compound	space group	case	method	birefringence Δn (ne − no)
cesium auride	Pm-3m, No. 221	external pressure of 4 GPa	DFT-PBEsol	0.000
Cd3 Se4 Zn1	P-43m, No. 215	using the Cd3ZnS4 cell parameters	DFT-PBEsol	0.000